DFT results

SiC (P63mc), Be on Si's site at the Si core of the basal 30° Shockley partial, 4H polytype, Burgers vector 1/3⟨1-100⟩, line along ⟨11-20⟩, glide plane (0001), core structure: glide set, with its core atoms paired along the line, one defect per 12.3 Å of line by HSE06 on r2SCAN geometries (remark: the same calculation in r2SCAN missed its lab check in Si) → binding energy to the dislocation (positive = attractive) for a mid-gap Fermi level, charge state 0 at the core and -2 in the bulk 2.16 eV, binding energy to the dislocation in charge state 0 (positive = attractive) 3.93 eV, binding energy to the dislocation in charge state -1 (positive = attractive) 1.81 eV, binding energy to the dislocation in charge state -2 (positive = attractive) 0.31 eV